Compound	Space group	System	Method	Remark	Result	experiment
wurtzite GaN with 16.7% Zn and 16.7% Zr on the cation sublattice	-	(0001) film, εxx = εyy = 0%, single SQS cell (Ga32Zn8Zr8N48)	DFT-r2SCAN	not checked against measurements	kt2 (electromechanical coupling) 7.3 %	-
an isolated pair of neutral B and Xe atoms	-	lowest electronic state found, relative to the separate atoms	scalar-relativistic r²SCAN	not checked against measurements	energy relative to the separated atoms at R = 1.6 Å 6.451 eV; energy relative to the separated atoms at R = 1.8 Å 3.157 eV; energy relative to the separated atoms at R = 2 Å 1.504 eV; energy relative to the separated atoms at R = 2.2 Å 0.695 eV; energy relative to the separated atoms at R = 2.4 Å 0.292 eV; energy relative to the separated atoms at R = 2.6 Å 0.096 eV	-
monoclinic hafnium(IV) oxide	P21/c, #14	substitutional Li on the Hf site (LiHf), charge -2, spin 1/2, about C1 symmetry, nucleus: Hf with 7 O at 2.04 to 2.26 Å, 4.76 Å from the atom with the most spin	DD-PBE0 on HSE06 geometries	this charge is never the stable one	spin density integrated over the atom's Voronoi cell 0.001 electrons	-
amorphous Al2O3 with 7.2 OH per nm²	-	reaction Mo(MeCp)(CO)2(NO) → Mo(MeCp)(CO)(NO)* + CO (Mo(MeCp)(CO)2(NO) = dicarbonyl(methylcyclopentadienyl)(nitrosyl)molybdenum) at a full inhibitor layer of aniline (bound by aniline + OH* → C6H6N* + H2O; 4.5 per nm²), less one molecule per cell,, 1.11 nm² cell, gas at 10 Pa	transition-state theory on rev-vdW-DF2//r²SCAN+rVV10	not checked against measurements; a higher saddle may lie on the way; from a constrained structure, not a true saddle; one patch of a glass that a learned potential made; the constraint may raise the top; the slab has a lower form; the true top may be higher; with estimated vibrations	decadic logarithm of the rate coefficient in s⁻¹ for reaction out of the adsorbed state at 250 °C -26.2	-
trisilicon tetranitride (Si3N4)	-	N primary knock-on atom (PKA), β-Si3N4 structure, on a threefold axis, bonded to 3 Si, 182-atom cell at 0 K, kicked along [-0.73 0.22 0.51 1], 40° from pointing at a bonded neighbour, on a line that passes 0.4 Å from the Si atom 4.3 Å ahead, one trajectory after a recoil of 15.7 eV	r²SCAN molecular dynamics	-	time to peak potential energy 40.1 fs; PKA displacement magnitude Δr at maximum E_pot 2.00 Å; closest approach between any two nitrogen atoms in the cell 1.29 Å; shortest N-Si interatomic distance in the supercell during the trajectory 1.35 Å; closest approach between any two silicon atoms in the cell 2.27 Å	-
regular In–O bond near the interface between amorphous InGaZnO4 and amorphous Al2O3 on top of it	-	3.3 Å into the amorphous InGaZnO4 from interface 2, total charge 0, reaction: In-O + H2O → In-OH + H-O	DFT-r2SCAN	one path at one site in one model; may include a change elsewhere in the stack; the products have a lower arrangement; only H's modes are counted, with one too many at the saddle; not checked against measurements	ΔE_ZPE‡ (forward, H) -0.112 eV; zero-point energy correction to the forward activation energy, with deuterium -0.080 eV; ΔZPE‡_rev (H) -0.086 eV; zero-point energy correction to the reverse barrier for deuterium -0.061 eV; ΔZPE of reaction for H -0.027 eV; ΔE_ZPE (reaction, D) -0.019 eV	-
SiPh(OMe)3 adsorbed on amorphous SiO2 with 2.1 OSiMe3 and 2.1 OH per nm²	-	non-dissociative adsorption, θ = 0.69 nm⁻²	rev-vdW-DF2//r²SCAN+rVV10	not checked against measurements; distant slab atoms move, so it may depend on the cell's size; one small patch, and a learned potential made the glass; the surface is metastable, as it has a lower form	adsorption energy, negative when adsorption is favourable -0.78 eV	-
amorphous oxide with a metal composition of In:Ga:Zn = 2:2:1	-	Zn atom (bonded to 5 O; to 6 O without the defect; 2.67 Å from the defect) at interstitial H (charge -1; as a hydroxyl; nearest metals Zn at 2.3 Å, Zn at 2.4 Å, Ga at 2.7 Å, Zn at 2.7 Å and Ga at 2.7 Å)	LAK on r²SCAN geometries	such values missed their lab check; a learned potential made the glass; the structure isn't a minimum in HSE06; metals trap two of the electrons, and in HSE06 such forms are almost never as stable as charge +1	⁶⁷Zn C_Q -28.6 MHz	-
zircon-type ZrSiO4	-	substitutional N on the O site (NO), ground-state configuration in each charge state	DD-r²SCAN	not checked against measurements	trap level Et − Ev (-/0) 3.29 eV; pressure coefficient of the energy separation from the VBM up to the (0/-1) level 4 meV/GPa; ∂(E_CBM − ε(0/-1))/∂P 23 meV/GPa	-
indium gallium zinc oxide (InGaZnO4)	P2/m, #10	Zn–H defect pair (Zn_Ga–H_i), row-ordered Ga/Zn, charge state 0	DFT-r2SCAN	such values missed their lab check	O 1s binding energy shift relative to defect-free bulk in the initial-state approximation (single atom 4.9 Å from the defect centre) -0.17 eV; O 1s binding energy shift relative to defect-free bulk in the initial-state approximation (single atom 5.1 Å from the defect centre) 0.19 eV	-
gaseous HfBr(NMe2)3⁻	-	doublet, anion of: bromotris(dimethylamido)hafnium	ωB97X-D3(BJ)	the ion is at best metastable	R_Hf–Br 2.697 Å; length of the shortest bond between central Hf and ligand N 2.070 Å; maximum Hf–N distance (central atom to ligand) 2.106 Å; Br-Hf-N bond angle (min.) 94 degrees; largest Br–Hf–N bond angle 159 degrees; minimum bond angle θ(N–Hf–N) 94 degrees	-
non-crystalline In-Zn oxide of metal composition In:Zn = 1:2	-	In atom (neighbours O at 2.09, 2.13, 2.15, 2.20 and 2.22 Å; nearest metal Zn at 2.95 Å; 4.9 Å from the defect) at an O vacancy (charge +1; the missing O was bonded to 2 In and 2 Zn; nearest metals In at 2.0 Å, Zn at 2.1 Å, In at 2.2 Å, Zn at 2.9 Å and Zn at 3.5 Å)	HSE06 on r²SCAN geometries	not checked against measurements; a learned potential made the glass; it may ionize in a larger cell; this method's Ga and In couplings were 30 to 70% too small in two measured radicals; the isotropic part lacks core polarization; this form is never the stable one in HSE06	isotropic hyperfine parameter a for In-115 104 MHz; smallest-magnitude principal value of the ¹¹⁵In hyperfine tensor 102 MHz; ¹¹⁵In A-tensor principal value (middle by absolute value) 102 MHz; ¹¹⁵In A-tensor principal value (largest by absolute value) 106 MHz	-
gaseous PH(NH2)	-	name: amidohydridophosphorus	ωB97X-D3(BJ)	a structure keeps a stray imaginary mode	Hirshfeld charge of the phosphorus atom 0.01 e; Hirshfeld charge on the terminal H atom bonded to the central P -0.02 e; Hirshfeld charge of the amido ligand 0.01 e; Hirshfeld atomic spin population of phosphorus 0.76; Hirshfeld spin density on the terminal H of the central P atom 0.03; Hirshfeld spin on NH2 0.21	-
Sc in place of Al paired with O in place of N at the 180° domain wall on (10-10) in wurtzite AlN	-	the zigzag inversion boundary IDB*, charge +1, defect at (0.333, 0.667, 0) and (0.333, 0.667, 0.5) of the non-polar parent's cell, one defect per 93 Å² of wall, wall moving held flat	r²SCAN+rVV10	not checked against measurements; uncorrected for its images' field, which can attract the wall	energy barrier for the domain wall to step through the defect in the easier direction 3.017 eV; Eb (wall step through the defect, harder direction) 3.545 eV; overall migration barrier of the domain wall past the defect in the easier direction 3.379 eV; ΔE_barrier for the DW to pass the defect, overall, harder direction 3.559 eV	-
Hf5 Sb3 Zn1	P63/mcm, #193	structure optimized with r2SCAN	LAK	-	ballistic-limit conductance per cross-sectional area, current crossing the (0001) plane 0.284 ×10¹⁵ S/m²; ballistic-limit conductance per cross-sectional area, current crossing the (10-10) plane 0.269 ×10¹⁵ S/m²; ballistic-limit conductance per cross-sectional area, current crossing the (11-20) plane 0.271 ×10¹⁵ S/m²; ballistic-limit conductance per cross-sectional area, current crossing the (10-11) plane 0.293 ×10¹⁵ S/m²	-
TaAs	I41md	free-standing 0.95 nm diameter [110] nanowire, 20 atoms per repeat, as Ta10As10	DFT-r2SCAN	not checked against measurements; partly reconstructed from the ideal cut	energy per atom relative to the bulk crystal at 0 K 0.674 eV per atom; (E − E_bulk)/A at 0 K (A the nominal surface area) 1.48 J m⁻²	-
zinc-blende GaP	F-43m	Hf on Ga's site, charge +1, no free-carrier scattering	PBEsol (partly with r²SCAN force constants) + T-matrix and Boltzmann transport	the same calculation in r2SCAN missed its lab check on dopants that give free carriers; the defect's scattering is probably a little low; from a small supercell, whose images affect the defect strongly	defect density required to reduce the lattice thermal conductivity by 10% at room temperature 7.3e+17 cm⁻³; defect density required to reduce the lattice thermal conductivity by 50% at room temperature 1.9e+19 cm⁻³	-
elemental silicon (Si)	-	Al–Au defect pair (AlSi–AuSi), charge +1, spin 1/2, about Cs symmetry, nucleus: Si with 4 Si at 2.33 to 2.36 Å, 6.17 Å from the atom with the most spin, mean of 2 alike	DFT-HSE06	the isotropic part lacks core polarization	²⁹Si A-tensor principal component of least magnitude -2.24 MHz; ²⁹Si hyperfine parameter A2 (principal values ordered by magnitude) -3.02 MHz; ²⁹Si HF tensor principal value Aii (largest in magnitude) -14.8 MHz	-
the gas-phase dissociative electron attachment e⁻ + GaCl2(NH3) → GaCl(NH3) + Cl⁻	-	-	ωB97M-V//ωB97X-D3(BJ)	not checked against measurements	thermochemical threshold at 0 K -1.08 eV	-
Si-terminated CoSi2(111) surface with one Si atom at 4.5 Å depth replaced by I	-	-	rev-vdW-DF2	-	height of the iodine atom over the uppermost atoms of the pristine surface -4.47 Å; I displacement from the ideal lattice site 0.07 Å; I–Co NN distance 2.41 Å; I–Si NN distance 2.82 Å; QTAIM charge of I -0.03 e; maximum relaxation distance of any host atom 0.35 Å	-
Ni replacing Si at the (112)[1-10] STGB in C11b MoSi2	-	solute concentration at the boundary of 1 atom/0.82 nm²	DFT-r2SCAN	not checked against measurements	ΔW_sep per solute atom (Rice-Wang), solute at the most stable site of either fracture surface, negative for embrittlement 0.53 eV; ΔW_sep (solute at its lowest-energy fracture-surface site) 0.10 J m⁻²; E_seg^FS (substitutional in bulk MoSi2 → lowest-energy site on either fracture surface, negative = bound) -0.62 eV	-
the gas-phase dissociative electron attachment e⁻ + SnH2(OMe)2 → SnH(OMe)2⁻ + H	-	-	PBE0-D3(BJ)//ωB97X-D3(BJ)	not checked against measurements	thermochemical threshold at 0 K 0.45 eV	-
non-crystalline In-Ga oxide of metal composition In:Ga = 1:5	-	O atom (bonded to 1 In and 2 Ga at 1.83 to 2.08 Å), non-defective cell, melt-quench realization 1	r²SCAN with semicore states	such values missed their lab check; a learned potential made the glass	C_Q(¹⁷O) 5.55 MHz	-
one Al atom on suspended graphene containing a single C vacancy	-	-	RPBE on r²SCAN+rVV10 geometries	not checked against measurements; leaving the opening costs more	energy barrier for passing through the monolayer from the landing site 1.74 eV	-
W in place of one Si atom 0.6 Å below the Ni-terminated δ-Ni2Si(100) surface	-	axes b < a < c	BEEF-vdW on rescaled rev-vdW-DF2 geometries	the same calculation in rev-vdW-DF2 missed its lab check on pure metals; reference state: metastable, as a structure with a displaced host atom lies lower	segregation energy relative to the equivalent site 3.5 Å below the surface (negative if this site is favored) -0.14 eV	-
initially bare bixbyite Y2O3(111), after adsorbing 3.1 HF per nm²	-	1.94 nm² cell	HSE06//r²SCAN+rVV10	-	HOMO level of the slab's upper half relative to vacuum -6.24 eV; LUMO level of the upper half of the slab relative to vacuum -1.21 eV	-
the reaction MoONCl* → MoON* + Cl* on Mo/N-terminated β-Mo2N(001)	-	-	optB88-vdW//rev-vdW-DF2	this method puts whole depositions too far uphill	ΔE of reaction with adsorbates at infinite separation 0.34 eV	-
reaction Al(EtCp)Cl* → Al(EtCp)* + Cl* on Al-terminated RuAl(100)	-	-	rev-vdW-DF2	this method puts whole depositions too far uphill	ΔE of reaction with adsorbates at infinite separation 0.37 eV	-
zirconium disilicide (ZrSi2)	Cmcm, #63	(110) slab, outer planes as cut: Zr/Si/Si/Si at depths of 0.0/0.5/1.2/1.6 Å, axes: 3.7 × 14.8 × 3.7 Å	r²SCAN+rVV10//rev-vdW-DF2	not checked against measurements	work function 3.2 eV	ZrSi2 (Cmcm): work function = 3.8 eV (298 K)
H/Si(001)-(2×1), H-covered everywhere but the reaction site	-	reaction SiH3CH3(g) → SiH2CH3* + H* (dissociative adsorption) at the two atoms of one dimer (bare Ge and bare Ge), surface supercell of 2.36 nm²	transition-state theory on ωB97M-V//r²SCAN+rVV10	r2SCAN+rVV10 missed its lab check on barriers	decadic logarithm of the rate per available site in 1/s, from the gas phase over the barrier, at 1 Torr and 400 °C 0.4; decadic logarithm of the rate per available site in 1/s, from the gas phase over the barrier, at 1 Torr and 600 °C 0.8; decadic logarithm of the rate per available site in 1/s, from the gas phase over the barrier, at 1 Torr and 800 °C 1.1; decadic logarithm of the rate per available site in 1/s, from the gas phase over the barrier, at 1 Torr and 1000 °C 1.3; log k (base 10, s⁻¹) referenced to the adsorbed state, T = 400 °C 7.2; log k (base 10, s⁻¹) referenced to the adsorbed state, T = 600 °C 8.3	-
gallium mononitride (GaN)	-	Si–vacancy defect pair (SiGa–VN), total spin moment of 0 μB in the +2 charge state and 1 μB in the +1 charge state	HISS + one-dimensional multiphonon theory with HSE06 coupling	the pair isn't bound at some charges; such values missed their lab check badly, and real capture can be far faster	σn(T = 300 K) for direct multiphonon capture of an electron at a defect of charge +2 2.5e-15 cm²	-
vacancy-compensated Cd-doped Pca2₁ Hf0.5Zr0.5O2, Cd on 3.12% of cation sites and vacancies on 1.56% of O sites	-	stress-free, one Zr16Hf15CdO63 SQS, monodomain, 1 = long axis, 3 = polarization direction with fluorite as the nonpolar reference	DFT (LDA)	not checked against measurements	piezoelectric modulus e33 -1.45 C m⁻²; piezoelectric modulus e31 -0.97 C m⁻²; piezoelectric modulus e32 -1.49 C m⁻²; piezoelectric modulus e15 -0.10 C m⁻²; piezoelectric modulus e24 0.71 C m⁻²	-